DFT results

- the reaction SiHBr* → SiH* + Br* on Si-terminated tetragonal WSi2(112): rev-vdW-DF2 (remark: not checked against measurements; the surface itself rearranges) ΔE_rxn (species adsorbed separately) -0.33 eV